First-principles data

Zn at the Σ5 (001) twist grain boundary in fcc Ir, substituting for Ir, 2.71 solute atoms per nm² by r2SCAN meta-GGA -> minimum Zn-Ir internuclear distance 2.77 Å, Q_Bader of solute Zn 0.69 e, additional expansion perpendicular to the boundary plane vs. the clean boundary 0.00 Å